- Ba2PdF6 in Cmce: r²SCAN rms displacement along one axis at 0 K (Ba) 0.039 Å, rms displacement along one axis at 0 K (Pd) 0.040 Å, rms displacement along one axis at 0 K (F) 0.072 Å
- P (phosphorus) in P-3m1: r2SCAN+rVV10 rms displacement along one axis at 0 K (P) 0.054 Å
- Sr2PN3 in Cmce: r²SCAN vibrational free energy (50 K) 74 meV/atom, vibrational free energy (100 K) 72 meV/atom, vibrational free energy (200 K) 63 meV/atom, vibrational free energy (298 K) 46 meV/atom, vibrational free energy (600 K) -39 meV/atom, vibrational free energy (1000 K) -207 meV/atom
- CuAu-ordered GaAlAs2: r2SCAN with spin–orbit coupling undoped conductivity over relaxation time (900 K) 0.0015 ×10¹⁸ per Ω m s
- ScAuGe in F-43m: r²SCAN (remark: signs depend on the cell's orientation) piezoelectric stress coefficient (e14) 0.52 C/m²
- Y2ScN3 in P-3m1: r²SCAN static dielectric constant 69.3
- MgCd2S3 in Imm2, electrons: r2SCAN with spin–orbit coupling Seebeck coefficient at 600 K (doping 1e+18 per cm³) -388 μV/K, Seebeck coefficient at 600 K (doping 1e+19 per cm³) -200 μV/K, Seebeck coefficient at 600 K (doping 1e+20 per cm³) -65 μV/K
- Cs2Au2SnS4 in Fddd, at 300 K: r2SCAN+rVV10 lattice thermal conductivity within one 100 nm grain (a) 1.1 W/(m K), lattice thermal conductivity within one 100 nm grain (b) 0.45 W/(m K), lattice thermal conductivity within one 100 nm grain (c) 0.29 W/(m K)
- PaS2I in Pmmn: r2SCAN+rVV10 highest phonon frequency 337 cm-1, highest longitudinal phonon frequency at gamma 337 cm-1, mean phonon frequency 167 cm-1, Debye temperature of the mean phonon frequency 321 K, widest phonon gap 23 cm-1, zero point energy 31.1 meV/atom
- MnSbSe4 in P2/m, 300 K: r2SCAN+rVV10 median speed (heat carriers along the worst direction) 1.0 km/s, median lifetime (heat carriers along the worst direction) 40 ps
- Bi3InSe6 in R3m: r2SCAN+rVV10 and r2SCAN (remark: signs depend on the cell's orientation) piezoelectric stress coefficient (e15) -0.77 C/m², piezoelectric stress coefficient (e22) 1.53 C/m², piezoelectric stress coefficient (e31) -0.19 C/m², piezoelectric stress coefficient (e33) -0.14 C/m²
- GaS (gallium(II) sulfide) in R3m, 300 K: r2SCAN+rVV10 cubic forces at classical thermal displacements percent of harmonic 17, four phonon percent of heat carrying phonons scattering 11, tunnelling percent of conductivity 0.00
- S4I2O15 in P1: HSE06 electronic permittivity 3.06, refractive index 1.75, birefringence 0.314, reflectance below the gap 0.074, electronic polarisability 28.9 Å³ per formula unit
- HgCd2SeS2 in Cmc21: r2SCAN with spin–orbit coupling (remark: The undoped crystal's own electrons and holes change the coefficient by 10 μV/K or more up to 10¹⁸ per cm³ at 900 K, and the second set's often at heavier doping and lower temperature too. Those values hang on the gap, and on giving electrons and holes the same relaxation time. r2SCAN usually makes a gap too narrow. HSE06 gives these bands a gap of 1.34 eV) undoped conductivity over relaxation time (a, 600 K) 0.0014 ×10¹⁸ per Ω m s, undoped conductivity over relaxation time (a, 900 K) 0.039 ×10¹⁸ per Ω m s, undoped conductivity over relaxation time (b, 600 K) 0.0014 ×10¹⁸ per Ω m s, undoped conductivity over relaxation time (b, 900 K) 0.038 ×10¹⁸ per Ω m s, undoped conductivity over relaxation time (c, 600 K) 0.0015 ×10¹⁸ per Ω m s, undoped conductivity over relaxation time (c, 900 K) 0.040 ×10¹⁸ per Ω m s
- PrY3S6 in P21/m: r²SCAN static dielectric constant 15.4
- RbZn(HSeO3)2Br in P2/c: HSE06 electronic permittivity 2.81, refractive index 1.68, birefringence 0.072, reflectance below the gap 0.064, electronic polarisability 19.1 Å³ per formula unit